Computed values

transition-state theory on rev-vdW-DF2//r²SCAN+rVV10 run on SiOCH, modeled as methylated amorphous SiO2 with 2.8 Si-CH3 and 1.4 OH per nm², reaction O-H* + SiH4 → O-SiH3* + H2, supercell area 1.45 nm², p_gas = 10 Pa (remark: this method missed its lab check on sticking probabilities; one patch of a glass that a learned potential made; the slab may have a lower form) finished: Arrhenius parameter E_a for the rate constant from the adsorbed state at 250 °C = 1.54 eV, log10 of the surface reaction rate constant relative to the adsorbed state, k in s⁻¹, T = 250 °C = -3.4, log10 of the rate constant of the reverse reaction in s⁻¹ at 250 °C = -12.5, log10 of the fraction of impinging molecules that react at 250 °C = -15.5